When Nb3Si2(100) (P4/mbm)/CaO(100) (Fm-3m) is calculated with r²SCAN+rVV10 (remark: this method failed a lab check: work of separation), the work of separation is 2.02 J/m2.
We ran r²SCAN+rVV10 on BaTe(100) (Fm-3m)/Ba3SiO5(001) (I4/mcm) and found that its work of separation is 0.674 J/m2, its shortest interfacial contact distance is 2.41 Å and its interface dipole is 2.20 eV.
We ran HSE06 with r²SCAN's spin-orbit shift on 1L-WSeTe/1L-MoSe2 and found that its calculated energy gap of MoSe2 is 1.79 eV and its calculated energy gap of WSeTe is 1.49 eV.
When Fm-3m SrSe(100) on Aea2 Si2CN4(100) is calculated with r²SCAN+rVV10 with HSE06 band edges, the valence band offset E_v(SrSe) − E_v(Si2CN4) is 0.825 eV and the conduction band offset E_c(SrSe) − E_c(Si2CN4) is -2.00 eV.
We ran DFT-r2SCAN on a Mg3Pt gate electrode on a-Al2O3 (remark: a learned potential made the glass) and found that its work function of the metal surface exposed by separating the interface is 3.37 eV.
We ran r²SCAN+rVV10 on ThN(110) (Fm-3m)/GaN(11-20) (P63mc), lattice match 3 (remark: this method failed a lab check: work of separation) and found that its work of separation is 2.01 J/m2.
When LaS(100) (Fm-3m)/HoAs(100) (Fm-3m) is calculated with r²SCAN+rVV10, the work of separation is 1.80 J/m2, the shortest interfacial contact distance is 2.90 Å and the work function difference (LaS minus HoAs) is -1.97 eV.
We ran HSE06 + SOC on the interface of InGaAs (In content 87.5%) with In0.25Al0.75As0.75Sb0.25 on InP(001) and found that its conduction band offset E_c(In0.25Al0.75As0.75Sb0.25) − E_c(In0.875Ga0.125As) is 1.05 eV, its valence band offset E_v(In0.875Ga0.125As) − E_v(In0.25Al0.75As0.75Sb0.25) is 0.169 eV, its calculated energy gap of In0.875Ga0.125As is 0.369 eV and its calculated energy gap of In0.25Al0.75As0.75Sb0.25 is 1.59 eV.
We ran DFT-PBEsol on YRu2Si2 (I4/mmm, #139) and found that its formation energy per atom is -0.93 eV per atom.
We ran DFT-r2SCAN on DyNi2Si2 (I4/mmm, #139) and found that its D_calc is 7.59 g/cm^3, its energy above the convex hull of competing phases is -59 meV per atom and its density of states at the Fermi level is 0.60 per eV per atom.
We ran r²SCAN with hybrid band edges on GaN covered by a-La0.8P0.2O1.7 (remark: a learned potential made the glass; this method failed a lab check: barrier for electrons) and found that its conduction band offset (CBO, La0.8P0.2O1.7 minus GaN) is 2.30 eV.
We ran r²SCAN+rVV10 on TlInCl2 (P4/mmm, #123) and found that its net magnetization is 0.00 μ_B/atom.